Calculated properties

Task: estimate the GGA-PBEsol result for VTi$_{2}$Si$_{2}$C$_{5}$ (P3m1, #156) (biaxial ε$_{∥}$ = +1.5%, (11-20) plane).
Answer: calculated band gap 0.00 eV